First-principles data

At the LAK on r²SCAN geometries level, a Zn atom (bonded to 4 O; 3.87 Å from the defect) at interstitial H (charge -1; as a hydroxyl; nearest metals Zn at 2.2 Å, Zn at 2.7 Å, In at 2.7 Å, Zn at 2.7 Å and Zn at 2.8 Å) in amorphous In-Ga-Zn-O (In:Ga:Zn = 1:1:4) (remark: such values missed their lab check; a learned potential made the glass; it may ionize in a larger cell; metals trap two of the electrons, and in HSE06 such forms are almost never as stable as charge +1) shows a ⁶⁷Zn C_Q of 22.0 MHz.
According to G0W0 from r²SCAN + r²SCAN+rVV10 relaxation energies, a Pt interstitial defect (Pt(i)) in h-BN in P6_3/mmc (remark: a lower state may be missing; spin-orbit coupling matters here, and is left out; less sure for a partly filled d or f shell; the host's gap may be too narrow; not converged with the cell's size; not checked against measurements) has a donor level (+/0) above Ev of 1.52 eV and a transition level (0/2−) above Ev of 4.84 eV.
At the harmonic transition-state theory on r²SCAN+rVV10//rev-vdW-DF2 level, the reaction H2O* + Cl* → HCl* + OH* on Cu(111) (remark: the same calculation in rev-vdW-DF2 missed its lab check on barriers) shows a log10 of the forward rate constant in s⁻¹ at 200 °C, per site at unit coverages of 0.6, a log10 of the forward rate constant in s⁻¹ at 300 °C, per site at unit coverages of 2.7, a log10 of the forward rate constant in s⁻¹ at 400 °C, per site at unit coverages of 4.2 and a base-10 logarithm of the per-site reverse rate constant in s⁻¹ at 300 °C and unit coverages of 12.3.
At the DFT (LDA) level, rutile-type TiO2 ((100) film at +2% biaxial strain, space group Pnn2, the ideal rutile cell's axes) (remark: the same calculation in PBEsol on the r2SCAN+rVV10 structure missed its lab check) shows a high-frequency dielectric constant along a of 7.39, an ion-clamped dielectric constant along b of 7.74 and an optical-frequency dielectric constant for E ∥ c of 8.89.
At the r²SCAN+rVV10//rev-vdW-DF2 level, the surface reaction Ru(CH3)Cl(CO)3_ads → RuCl(CO)3_ads + CH3_ads on RuAl(100), Al termination (remark: the same calculation in rev-vdW-DF2 missed its lab check; no saddle, as the path falls straight to the products) shows an energy barrier of the proposed pathway from the adsorbed reactant of 0.33 eV.
According to r²SCAN+rVV10, the reaction Ru(EtCp)2 → C14H17Ru* + H* (by C-H scission, on the surface's metal atoms; Ru(EtCp)2 = bis(ethylcyclopentadienyl)ruthenium) at a full inhibitor layer of acetylacetone (enol) (bound by Hacac → C5H7O2* + ½ H2; 3.4 per nm²), less one molecule per cell, on bare TiN(100) (1.78 nm² cell) (remark: its electronic state is in doubt) has a Bader charge on the reacting Ti atom in the transition state of 1.92 e, a Bader charge on the reacting C atom in the transition state of 0.00 e and a Bader charge on the reacting H atom in the transition state of -0.45 e.
At the r²SCAN on HSE06 geometries level, Ga-site Tc in IGZO in P2/m, no. 10 (Ga and Zn ordered in rows, charge +2, spin 1, about Cs symmetry, nucleus: O with 1 Tc at 1.78 Å and 2 Zn at 2.09 Å, 1.78 Å from the atom with the most spin) shows an e²qQ/h for ¹⁷O of 5.68 MHz and a N↑ − N↓ in the atom's Voronoi cell of 0.112 electrons.
At the DFT (PBEsol) level, the perovskite polymorph of LaScO3 ((001)-oriented film under +2% biaxial strain, space group P21/m, pseudocubic setting with a ≤ b) (remark: the same calculation in r2SCAN+rVV10 missed its lab check; r2SCAN+rVV10 missed a lab check of how strain shifts anatase's soft mode) shows an ω_soft (E ∥ a) of 147 1/cm, a soft-mode wavenumber along b of 122 1/cm, a soft-mode frequency along the c axis of 147 1/cm, a relative weight of the soft mode in the phonon part of the permittivity (E ∥ a) of 0.40, a relative contribution of the soft mode to the lattice dielectric constant along b of 0.57 and a soft-mode fraction of the ionic dielectric tensor component ε_ion,cc of 0.19.
At the ωB97M-V/SMD//B3LYP-D4 level, HF attack on a Ga(OH)2(H2O)-PH2 cluster representing GaP with Ga–P bond rupture in aqueous medium (no further explicit waters, etchant at 1 mol/L, a path on which the metal first binds the new group) (remark: this method missed its lab check; the metal has fewer neighbors than in many solids, so may react far more easily than its film; the metal may hold too few waters; ωB97M-V's barriers on metals are below measured ones) shows a largest free energy barrier at 25 °C measured from the reactants or any preceding minimum of 81.0 kJ/mol and a base-10 logarithm of the per-bond Eyring rate in s⁻¹ at 25 °C and an etchant concentration of 1 mol L⁻¹ of -1.4.
At the DFT (r2SCAN) level, a vacancy of B next to interstitial H in cubic BAs in F-43m (in its lowest form at each charge) (remark: not checked against measurements) shows an acceptor ionization energy (0/−) of 0.38 eV, a pressure coefficient of the (0/-1) charge transition level with respect to the valence band edge of -14 meV/GPa and a pressure coefficient of EC − ε(0/-1) of 7 meV/GPa.
At the ωB97X-D3(BJ) level, gaseous Mo(CO)5(PF3)⁺ (doublet, cation of: pentacarbonyl(trifluorophosphine)molybdenum) shows a r(Mo-C) (center to ligand) of 2.115 Å, a molybdenum–phosphorus distance of 2.412 Å, a minimum C-Mo-C angle of 86 degrees, a max. bond angle C-Mo-C of 179 degrees, a C-Mo-P bond angle (min.) of 86 degrees and a largest C–Mo–P bond angle of 179 degrees.
According to PBEsol + transition-state theory with r²SCAN vibrations, the Y vacancy on Al-terminated D019 Al3Y(10-11) (unreconstructed surface, lowest-energy termination) (remark: the same calculation in r2SCAN missed its lab check on pure metals' adatoms; its lowest form is Al vacancy plus Al on Y's site; a lower path may exist; this ideal face wouldn't be stable in equilibrium) has a lg D_defect (D in cm²/s, 300 °C, ⊥ [010]) of -33.7, a lg(δD) for surface mass transport, δD in cm³/s, T = 100 °C, across [010], stoichiometric crystal of -66.7, a lg(δD) for surface mass transport, δD in cm³/s, T = 300 °C, across [010], stoichiometric crystal of -45.8 and a lg(δD) for surface mass transport, δD in cm³/s, T = 400 °C, across [010], stoichiometric crystal of -40.1.
At the DD-r²SCAN level, a Rh interstitial defect (Rh(i)) in monoclinic HfO2 in P2_1/c (M_tot = 1 μ_B at q = +2, M_tot = 0 μ_B at q = +1) (remark: such values missed their lab check) shows an Eem for electron capture at q = +2 (vertical, if radiative) of 2.84 eV and an optical ionization energy (vertical) for electron detrapping from charge +1 of 4.78 eV.
At the DFT (PBEsol) level, polar orthorhombic (Pca21) HfO2 with Al on 12.5% of the cation sites and F on 6.25% of the anion sites (σ = 0, single SQS configuration, Hf28Al4O60F4) (remark: not checked against measurements; a more distorted form of the stress-free polar phase is lower; uncertain, as one strain is very soft) shows a polycrystalline bulk modulus in the Hill approximation of 174 GPa and a Hill-averaged shear modulus of 91 GPa.
At the PBE0-D3(BJ) level, the gas-phase reaction PBr2 → PBr + Br shows a bond dissociation enthalpy at 298 K of 267.5 kJ/mol and an entropy change of the reaction at 298 K and 1 bar of 113 J/(mol K).
According to DFT (PBEsol), wurtzite GaN with 37.5% Sc on the cation sublattice (σ = 0, single SQS configuration, Ga30Sc18N48) (remark: not checked against measurements) has a static dielectric constant perpendicular to c at fixed strain of 11.37 and a static relative permittivity εr along c at constant strain of 14.24.
At the scalar-relativistic r²SCAN level, a neutral Si atom interacting with a neutral Cs atom in vacuum (lowest state identified, spin-unrestricted SCF) shows a S² expectation value at an internuclear distance of 2 Å of 0.76, a S² expectation value at an internuclear distance of 2.2 Å of 0.76, a S² expectation value at an internuclear distance of 2.4 Å of 3.75, a S² expectation value at an internuclear distance of 2.6 Å of 3.75 and a S² expectation value at an internuclear distance of 2.8 Å of 3.75.
At the rev-vdW-DF2 level, WCl6(ads) on clean Mo(110) (molecular adsorption, coverage 0.89 nm⁻²) (remark: the same calculation in r2SCAN+rVV10 missed its lab check; at best metastable, as a reacted form is lower in r2SCAN+rVV10) shows an adsorption energy, negative when adsorption is favourable of -3.54 eV.
At the PBE0-D3(BJ)/SMD//B3LYP-D4 level, the aqueous oxidation of the Si-C bond of Si(OH)3-CH3 (a cluster model of a low-k organosilicate) by H2O2 with F⁻ (nonconcerted oxidation, 3 additional explicit H₂O, 1 M preformed etchant complex) (remark: this method missed its lab check) shows a ΔGRC relative to isolated reactants (T = 25 °C) of 1.1 kJ/mol, a Gibbs free energy of the first transition state (Si-O bond formation and H transfer) relative to the separated reactants at 25 °C of 75.7 kJ/mol, a Gibbs free energy change for forming the intermediate adduct from the separated reactants at 25 °C of 65.2 kJ/mol, a Gibbs energy of the second transition state relative to the separated reactants (C-O forms, Si-C breaks, O-O breaks and H transfer, 25 °C) of 144.9 kJ/mol and a Gibbs free energy of the product complex relative to the separated reactants at 25 °C of -323.7 kJ/mol.
According to r²SCAN with HSE06 band edges, Ti on B's site in Al7BN8 in Cm (an ordered alloy) (remark: less sure for a partly filled d or f shell; the host's gap may be too narrow; this method missed its lab check) has a donor level (+/0) above Ev of 3.44 eV, a donor ionization energy (+/0) of 1.65 eV, an acceptor ionization energy (0/−) of 4.43 eV and an acceptor level (0/−) below Ec of 0.66 eV.
According to rev-vdW-DF2//r²SCAN+rVV10, the etch reaction CuCl(s) + 2 CNCH3(g) → CuCl(CNCH3)2(g) of CuCl bulk phase in F-43m (remark: only r2SCAN+rVV10 has a lab check's verdict) has an overall reaction energy, normalized per atom removed of -0.89 eV.
At the optB88-vdW//rev-vdW-DF2 level, the TiSi(210) surface reaction TiCl2* → TiCl* + Cl* (Si-terminated slab, cell edges b < c < a) (remark: this method puts whole depositions too far uphill) shows an energy change of the surface reaction, each species adsorbed on its own of 1.09 eV.
At the DLPNO-CCSD(T)/CBS//B3LYP-D4 plus ωB97M-V/SMD solvation level, the aqueous cleavage of the Si-O bond of Si(OCH3)2(CH=CH2)-OCH3 by acid hydrolysis with H3O⁺ (associative pathway, 3 additional explicit waters, etchant concentration 1 mol/L) (remark: this method missed its lab check; the change with temperature is unreliable; probably too high, as the hydronium must stay beside the bond) shows a base-10 logarithm of the per-bond Eyring rate in s⁻¹ at 80 °C and an etchant concentration of 1 mol L⁻¹ of -0.7 and a base-10 logarithm of the per-bond Eyring rate in s⁻¹ at 160 °C and an etchant concentration of 1 mol L⁻¹ of 0.1.
According to r²SCAN+rVV10, a rutile cell of 8 TiO2 formula units with substitution of 2 Sc for Ti and 2 Cl for O (lowest arrangement found, stress-free, space group Imma) (remark: not checked against measurements) has an O contribution to the valence band maximum of 0.53, a Cl contribution to the valence band maximum of 0.44, a Ti contribution to the conduction band minimum of 0.89 and an O contribution to the conduction band minimum of 0.08.